Calculated properties

crystal; symmetry; system; theory; remark; result
Ti2VMo5N4; Pmm2, #25; neutral Mo vacancy (site 1 of 5), 24-atom cell; DFT-r2SCAN; -; "average outward displacement of the defect's nearest neighbors 0.017 Å; maximum atomic displacement in the host lattice 0.112 Å"
Ga4Al4PAs7; R3, #146; neutral Ga vacancy (site 1 of 2), 32-atom cell; DFT-r2SCAN; -; "average outward displacement of the defect's nearest neighbors -0.139 Å; maximum atomic displacement in the host lattice 0.315 Å"
IrB3; P63/mmc, #194; neutral Ir vacancy, 32-atom cell; DFT-r2SCAN; -; "average outward displacement of the defect's nearest neighbors -0.034 Å; maximum atomic displacement in the host lattice 0.069 Å"
CaPb2Te3; P-3m1; neutral Ca vacancy, 24-atom cell; DFT-r2SCAN; -; "average outward displacement of the defect's nearest neighbors 0.065 Å; maximum atomic displacement in the host lattice 0.173 Å"
Ti4MoRu3; P4/mmm, #123; neutral Mo vacancy, 32-atom cell; DFT-r2SCAN; -; "average outward displacement of the defect's nearest neighbors -0.018 Å; maximum atomic displacement in the host lattice 0.030 Å"
Sr2Pd3AsP2; Immm, #71; neutral Pd vacancy (site 2 of 4), 32-atom cell; DFT-r2SCAN; -; "average outward displacement of the defect's nearest neighbors 0.022 Å; maximum atomic displacement in the host lattice 0.053 Å"
HCuOF; P21/c, #14; neutral F vacancy, 32-atom cell; DFT-HSE06; -; "average outward displacement of the defect's nearest neighbors -0.002 Å; maximum atomic displacement in the host lattice 0.476 Å"
HfPtSi; P21/m, #11; neutral Pt vacancy (next to 6 Hf, 2 Pt and 4 Si), 36-atom cell; DFT-r2SCAN; -; "average outward displacement of the defect's nearest neighbors -0.046 Å; maximum atomic displacement in the host lattice 0.111 Å"
Ru2CoNi3Al6; P4mm, #99; neutral antisite Al on the Ni sublattice (next to 8 Al, 5 Ni and 1 Ru), 48-atom cell; DFT-r2SCAN; -; "average outward displacement of the defect's nearest neighbors 0.047 Å; maximum atomic displacement in the host lattice 0.113 Å"
B2NP; R3m; neutral B vacancy (site 4 of 4), 32-atom cell; DFT-r2SCAN; -; "average outward displacement of the defect's nearest neighbors 0.114 Å; maximum atomic displacement in the host lattice 0.221 Å"
Ir7Al; Fm-3m; neutral Ir-on-Al antisite, 32-atom cell; DFT-r2SCAN; -; "average outward displacement of the defect's nearest neighbors -0.008 Å; maximum atomic displacement in the host lattice 0.008 Å"
PbGe3; P-4m2, #115; neutral Ge vacancy (next to 2 Ge and 2 Pb), 32-atom cell; DFT-PBEsol; -; "average outward displacement of the defect's nearest neighbors -0.428 Å; maximum atomic displacement in the host lattice 0.633 Å"
NbNi7; P-6m2, #187; neutral antisite Nb on the Ni sublattice (site 3 of 3), 24-atom cell; DFT-r2SCAN; -; "average outward displacement of the defect's nearest neighbors 0.049 Å; maximum atomic displacement in the host lattice 0.204 Å"
Mo2NiAl9; P1; neutral Al vacancy (site 1 of 5), 36-atom cell; DFT-r2SCAN; -; "average outward displacement of the defect's nearest neighbors -0.093 Å; maximum atomic displacement in the host lattice 0.726 Å"
Fe3PtNi12; Pmmm; neutral Fe-on-Ni antisite (site 4 of 5), 32-atom cell; DFT-PBEsol; -; "average outward displacement of the defect's nearest neighbors 0.003 Å; maximum atomic displacement in the host lattice 0.012 Å"
MnGa3; P42/mnm, #136; neutral Ga vacancy (8-fold site), 32-atom cell; DFT-PBEsol; -; "average outward displacement of the defect's nearest neighbors -0.078 Å; maximum atomic displacement in the host lattice 0.277 Å"
MgSe2; R-3m, #166; neutral Mg vacancy, 24-atom cell; DFT-r2SCAN; doubtful: the cell's symmetry or starting geometry may have kept it from a lower structure; "average outward displacement of the defect's nearest neighbors -0.071 Å; maximum atomic displacement in the host lattice 0.073 Å"
YSc6GaN8; Pmm2, #25; neutral antisite Y on the Sc sublattice (site 5 of 6), 32-atom cell; DFT-r2SCAN; -; average outward displacement of the defect's nearest neighbors 0.065 Å
Mn4SnO8; C2/m; neutral Mn vacancy (4-fold site), 26-atom cell; DFT-r2SCAN; not the ground state; "average outward displacement of the defect's nearest neighbors 0.113 Å; maximum atomic displacement in the host lattice 0.638 Å"
InGa6As7; I-4m2, #119; neutral antisite In on the Ga sublattice (site 3 of 3), 28-atom cell; DFT-r2SCAN; -; "average outward displacement of the defect's nearest neighbors 0.129 Å; maximum atomic displacement in the host lattice 0.131 Å"
YRh2Sn; P4/mmm, #123; neutral antisite Rh on the Y sublattice, 32-atom cell; DFT-r2SCAN; -; "average outward displacement of the defect's nearest neighbors -0.076 Å; maximum atomic displacement in the host lattice 0.166 Å"
Y3Sc4N7; R-3m, #166; neutral Y vacancy (site 1 of 2), 42-atom cell; DFT-r2SCAN; -; "average outward displacement of the defect's nearest neighbors 0.170 Å; maximum atomic displacement in the host lattice 0.181 Å"
Ca2TiVO6; C2/m, #12; neutral Ca vacancy, 40-atom cell; DFT-r2SCAN; -; "average outward displacement of the defect's nearest neighbors 0.073 Å; maximum atomic displacement in the host lattice 0.217 Å"
ScPt2Zn; I-4m2, #119; neutral antisite Sc on the Pt sublattice (site 2 of 2), 36-atom cell; DFT-r2SCAN; -; "average outward displacement of the defect's nearest neighbors 0.045 Å; maximum atomic displacement in the host lattice 0.163 Å"